Computed values

The (111) surface of Cs2MnBr6 (space group Fm-3m) (12.2 Å film) was studied in EV93, where its magnetic moment per atom equals 0.33 μB/atom.

Within HISS, orthorhombic TiV₂O₅ (space group Cmcm) is found to have a magnetic moment per atom of 0.50 μB/atom.

orthorhombic VHfO₄ (space group Pmc2₁) was studied in r²SCAN, where its magnetic moment per atom equals 0.17 μB/atom.

Within r²SCAN, L12 Co₃V(311) surface (4.2 Å thick layer) (remark: doubtful: this method may have relaxed the cell to another structure than the given one) is found to have a magnetic moment per atom of 0.64 μB/atom.

Within r²SCAN, rhombohedral Fe₄Mn₃ (space group R3m) (remark: not the ground state; doubtful) is found to have a magnetic moment per atom of 3.21 μB/atom.

Within SOGGA, ThCr2Si2-type Co₂SmSi₂ is found to have a magnetic moment per atom of 1.13 μB/atom.

A nanosheet of VHfS₂Te₂ was studied in PBEsol, where its magnetic moment per atom equals 0.19 μB/atom.

Within HISS, tetragonal Co₂RbSe₂(101) surface (space group I4/mmm) (7.4 Å thick layer) is found to have a magnetic moment per atom of 1.00 μB/atom.

Within PBEsol, a slab model of the (010) surface of TaFeSr₂O₆ (t ≈ 11 Å, outermost O atoms replaced with S) (remark: doubtful) is found to have a magnetic moment per atom of 0.40 μB/atom.

Within optPBE-vdW, a (001) film of CoPt (about 7 Å thick) is found to have a magnetic moment per atom of 1.05 μB/atom.

Within r²SCAN, the (100) surface of Mn4GaAl5 (space group C2/m) (17.7 Å film) is found to have a magnetic moment per atom of 1.23 μB/atom.

cubic Rh₃Fe₅ (space group Im3̄m) was studied in HSE06, where its magnetic moment per atom equals 2.38 μB/atom.